{"compound": "rhombohedral Cr2RhN", "space_group": "R3m, #160", "method": "MACE-MPA-0 (machine-learned potential)", "volume per atom [Å³/atom]": 10.5}
{"compound": "tetragonal Zr2Ni2Sn (100)", "space_group": "P4_2/mnm, #136", "system": "3.5 Å film", "method": "SOGGA", "calculated band gap Eg [eV]": 0.00}
{"compound": "monoclinic La3In2Ga2 (010)", "space_group": "C2/m, #12", "system": "8.3 Å film", "method": "BEEF-vdW", "work function φ [eV]": 3.32}
{"compound": "Mn3Fe6CoNi5", "space_group": "Cm", "method": "PBEsol", "remark": "doubtful", "mean separation ⟨d⟩ between cobalt and its 12 closest neighbors [angstrom]": 2.449, "mean separation ⟨d⟩ between nickel and its 12 closest neighbors [angstrom]": 2.452}